First-principles data

DFT (r2SCAN) predicts that MoPd (Pmma) (+3% biaxial strain in the (100) plane) has a longest distance from Pd to its first shell of neighbours of 2.936 Å and a strain normal to the (100) plane of -1.923 %.

DFT (PBEsol) gives NiCu3Pd4Mn (Fmm2) (at 4 GPa) a longest distance from Pd to its first shell of neighbours of 2.768 Å and a change in volume of -2.052 %.

DFT (r2SCAN) predicts that Al4PdAg3Mg2 (P1) (+0.8% uniaxial strain along [100]) has a longest distance from Pd to its first shell of neighbours of 3.055 Å and a mean transverse strain of -0.255 %.

DFT (r2SCAN) gives InPd3Ag3Sb (Imm2) (+2.4% biaxial strain in the (010) plane) a longest distance from Pd to its first shell of neighbours of 3.401 Å and a strain normal to the (010) plane of -2.179 %.

DFT (r2SCAN) gives Pd2CoSn4 (C2/m) (-3% biaxial strain in the (001) plane) a longest distance from Pd to its first shell of neighbours of 3.335 Å and a strain normal to the (001) plane of 3.999 %.

DFT (PBEsol) predicts that Ni7Pd2Fe2Mn (Pmm2) (-3% biaxial strain in the (001) plane) has a longest distance from Pd to its first shell of neighbours of 2.590 Å and a strain normal to the (001) plane of 3.403 %.

DFT (r2SCAN) gives PdSn3 (Pmmn) (-1% biaxial strain in the (001) plane) a longest distance from Pd to its first shell of neighbours of 2.800 Å and a strain normal to the (001) plane of 1.092 %.

DFT (r2SCAN) gives Ni2PdB (Cmcm) a longest distance from Pd to its first shell of neighbours of 2.665 Å.

r2SCAN+rVV10 gives Pd2HfSe6 (C2/m) (-2% biaxial strain in the (010) plane) a longest distance from Pd to its first shell of neighbours of 2.547 Å and a strain normal to the (010) plane of 0.815 %.

DFT (PBEsol) gives MnPd11 (Immm) (remark: not the ground state) a longest distance from Pd to its first shell of neighbours of 2.769 Å.

DFT (r2SCAN) gives PdCuAuIn (Pmmm) (at 3 GPa) a longest distance from Pd to its first shell of neighbours of 2.867 Å and a change in volume of -1.987 %.

DFT (r2SCAN) gives Pd3Au2Al (Cmmm) (-3% biaxial strain in the (001) plane) a longest distance from Pd to its first shell of neighbours of 3.350 Å and a strain normal to the (001) plane of 4.971 %.

DFT (r2SCAN) gives In2Au3Pd3 (Pmmm) (-1.5% uniaxial strain along [001]) a longest distance from Pd to its first shell of neighbours of 2.941 Å and a mean transverse strain of 0.671 %.

DFT (r2SCAN) gives Pd10SeS7 (P1) a longest distance from Pd to its first shell of neighbours of 2.700 Å.

r2SCAN+D3(BJ) predicts that Pd3TaTeSe7 (Pm) (+2.4% uniaxial strain along [001]) (remark: doubtful) has a longest distance from Pd to its first shell of neighbours of 3.260 Å.

hybrid DFT (HSE06) predicts that PdLa4O7 (C2/m) (+1% uniaxial strain along [001]) has a longest distance from Pd to its first shell of neighbours of 2.028 Å and a mean transverse strain of -0.236 %.